{"compound": "ordered Sc₀.₅Al₀.₅N", "space_group": "R3̄m, no. 166", "system": "-1.6% uniaxial strain along [11-20]", "method": "PBEsol", "lowest q = 0 optical phonon frequency ν_opt (minus sign if imaginary) [cm^-1]": 211.9, "direction-averaged lattice contribution to the thermal conductivity at 300 K [W/m-K]": 29.40, "κL (⊥ c, 300 K) [W/m-K]": 29.76, "c-axis lattice thermal conductivity at 300 K [W/m-K]": 28.68, "isotopically pure lattice thermal conductivity κ_pure at 300 K, averaged over x, y and z [W/m-K]": 29.41}